DFT results

Formula & Symmetry & Case & Method & Remark & Result \\
\hline
ZrSnPt$_2$S$_8$ & P3m1 & Li$_\text{i}^{×}$ defect, 36-atom cell, from the pure elements & r2SCAN+rVV10 & - & E$_f$ -1.81 eV \\
CoSb$_2$O$_3$Br$_2$ & - & freestanding sheet & rev-vdW-DF2 & not the ground state & maximum local spin moment 2.495 μ_B \\